With PBEsol ΔSCF on r2SCAN+rVV10 geometries, we obtain for a surface Si atom (bonded to 3 N, and to O of the adsorbate; 0.3 Å below the adsorbate-free surface's top heavy atom) beside the adsorbed product of the step AlMe2(OiPr) → AlMe(OiPr)* + Me* on clean (0001) surface of β-Si$_3$N$_4$ (coverage 0.67 per nm²) (remark: its lab check passed, but had no case like this; the surface is metastable, as it has a lower form; the product may have lower forms) a Si 2p3/2 core ionization energy (relative to the vacuum level of the surface with no adsorbate, calibrated using one experimental peak) of 106.84 eV and a binding energy offset of the silicon 2p3/2 photoemission peak from the substrate's own peak of 0.12 eV.